First-principles data

[HSE06@PBE] BaSiN2 (Cmce), (001) surface, 3.8 Å film: electron affinity = 1.26 eV
[revPBE] theta-Al2O3 (C2/m), (100) surface, 11.6 Å film: electron affinity = 2.43 eV; vs measured: Al2O3 (phase not stated): electron affinity = 1.35 eV
[PBEsol] 4H-silicon carbide(10-10) surface, H-passivated thin film, t = 8.0 Å: electron affinity = 2.37 eV
[PBEsol+U] anatase TiO2 (I41/amd), (110) surface, 6.6 Å film: electron affinity = 3.91 eV; vs measured: TiO2 (anatase, I41/amd): electron affinity = 4.1 eV (conduction band minimum relative to vacuum)
[PW91] ramsdellite manganese dioxide(001) surface (Pnma, orthorhombic), 9.3-Å-thick slab (remark: not the ground state): electron affinity = 5.96 eV; vs measured: MnO2 (β, P42/mnm): electron affinity = 5.29 eV (pyrolytic, high vacuum after heat treatment)
[PBE+D3(BJ)] BiSbSeTe2 (C2/m, monoclinic), atomically thin sheet, layer count 2: electron affinity = 4.42 eV
[PBEsol] Ga3As2Sb(100) surface (Imm2, orthorhombic), 8.3-Å-thick slab: electron affinity = 4.02 eV
[PBE] Ga2TeSe, atomically thin sheet (remark: doubtful): electron affinity = 3.83 eV
[PBE] SnGeO4(010) surface (P21/c, monoclinic), 9.9-Å-thick slab: electron affinity = 6.57 eV
[PBE+D3(BJ)] BiSbSe2Te (R3m), sheet, 1 layer: electron affinity = 4.67 eV
[PBE] periclase (magnesium oxide), (110) surface, 12.0-Å-thick slab: electron affinity = 2.57 eV; vs measured: MgO (rocksalt, Fm-3m): electron affinity = 0.85 eV (300 K)
[WC] corundum-type rhodium(III) oxide(0001) surface, 9.4-Å-thick slab: electron affinity = 4.47 eV
[HSE06] LaScTe3 (P3m1), sheet, 1 layer (remark: doubtful): electron affinity = 3.85 eV
[PBE] InAlAsSb (P3m1), (11-20) surface, 6.5 Å film: electron affinity = 4.31 eV
[r²SCAN] In4GaAs2Sb3(010) surface (Cm, monoclinic), 8.9-Å-thick slab: electron affinity = 3.75 eV
[HSE06] Na3In2CoO6(010) surface (C2/m, monoclinic), 9.4-Å-thick slab: electron affinity = 2.80 eV
[PBEsol] CaMgF4(010) surface (Cmmm, orthorhombic), 3.6-Å-thick slab: electron affinity = 2.93 eV
[PBE] BaSrHf2O6(100) surface (I-42m, tetragonal), 5.9-Å-thick slab: electron affinity = 1.54 eV
[LDA] GeBi2Se2Te2 (R3m, rhombohedral), atomically thin sheet, layer number N = 1 (remark: doubtful): electron affinity = 5.65 eV
[PBE] 2H-indium arsenide(11-20) surface, 6.5-Å-thick slab: electron affinity = 4.14 eV; vs measured: InAs (zincblende, F-43m): electron affinity = 4.9 eV (298 K)
[HSE06@PBE] α-gallium oxide(0001) surface (R-3c, rhombohedral), 11.2-Å-thick slab: electron affinity = 3.65 eV; vs measured: Ga2O3 (C2/m): electron affinity = 4 eV
[HSE06] MgCdTe2 (R3m), (11-20) surface, 9.2 Å film: electron affinity = 3.34 eV
[PBEsol] Zn2Sn2GeO8(100) surface (C2/m, monoclinic), 15.6-Å-thick slab: electron affinity = 5.51 eV
[PBEsol] InGaN2(010) surface (Pmc21, orthorhombic), 17.7-Å-thick slab: electron affinity = 4.77 eV
[HSE06@PBE] Pb5S4Se (C2/m), (100) surface, 12.3 Å film: electron affinity = 3.67 eV
[PBEsol] AlBN2, (11-20)-cut slab, approx. thickness: 7 Å, orientation: {110} (parent cubic basis), substitution: As for outermost Al: electron affinity = 3.60 eV
[r²SCAN] zinc-blende aluminum nitride(110) surface, 4.6-Å-thick slab: electron affinity = 3.17 eV; vs measured: AlN (wurtzite, P63mc): electron affinity = 1.9 eV (298 K)
[r²SCAN] In2Al3GaSe4S2, sheet (remark: doubtful): electron affinity = 3.84 eV
[PBE] TaNbO5(010) surface (Cm, monoclinic), 9.6-Å-thick slab: electron affinity = 4.06 eV
[SCAN] In3Ga2As3Sb2(11-20) surface (R3m, rhombohedral), 4.4-Å-thick slab: electron affinity = 3.79 eV
[r²SCAN] Si2CGe(100) surface (Pmn21, orthorhombic), 8.6-Å-thick slab: electron affinity = 4.43 eV
[HSE03] Sc2SeTe2, atomically thin sheet (remark: doubtful): electron affinity = 4.46 eV